[DFT-PBEsol] AgAlSeTe (I2_12_12_1, No. 24): hole mass (harmonic mean over directions) = 0.302 m_e, shear modulus (Hill average) = 17.23 GPa, Young's modulus (Hill average) = 46.70 GPa, Poisson's ratio (Hill average) = 0.355, longitudinal speed of sound in a polycrystal = 3.816 km/s
[WC] CsAg2F3 (Immm, No. 71) (remark: doubtful): hole mass (harmonic mean over directions) = 1.892 m_e
[DFT (r2SCAN)] Cs2TiBr4Cl2 (I4/mmm, No. 139) (remark: doubtful): hole mass (harmonic mean over directions) = 1.249 m_e
[PBEsol+D3(BJ)] SrCdH2O2F2 (Pm, No. 6) (remark: doubtful): hole mass (harmonic mean over directions) = 2.675 m_e